Calculated properties

EAM (force field) gives FePd$_{8}$Cu$_{2}$ in C2/m, #12 a cell volume per atom of 14 Å³ per atom.

r2SCAN+SOC gives LaRhSi$_{2}$(0 1 0) surface in P2$_{1}$/m, #11 (film 8.2 angstroms in thickness) a work function of 3.6 eV.